hexagonal NiO₃Sr (space group P6₃/mmc) by r2SCAN+U (remark: has imaginary modes) → ε_∞ 5.62, refr. index 2.37, refractive index anisotropy (Δn) 0.694, normal-incidence reflectivity from ε_∞ 0.165, electronic part of the polarisability (α_el) 8.59 Å³ per formula unit, highest polar longitudinal optical phonon frequency 683 cm^-1
tetragonal BiGaO₂S (space group P4mm) by hybrid DFT (HSE06) → ε_∞ 6.16, refr. index 2.48, refractive index anisotropy (Δn) 0.246, normal-incidence reflectivity from ε_∞ 0.181, electronic part of the polarisability (α_el) 12.2 Å³ per formula unit
cubic BaO₄Y₂ (space group Fd3̄m) by DFT (r2SCAN) → ε_∞ 3.65, ionic dielectric constant 11.2, refr. index 1.91, refractive index anisotropy (Δn) 0.000, normal-incidence reflectivity from ε_∞ 0.098, electronic part of the polarisability (α_el) 13.8 Å³ per formula unit
rhombohedral BaNb₂O₁₁V₂ (space group R3̄m) by DFT (r2SCAN) (remark: has imaginary modes) → ε_∞ 4.43, refr. index 2.10, refractive index anisotropy (Δn) 0.148, normal-incidence reflectivity from ε_∞ 0.127, electronic part of the polarisability (α_el) 32.1 Å³ per formula unit, highest polar longitudinal optical phonon frequency 1026 cm^-1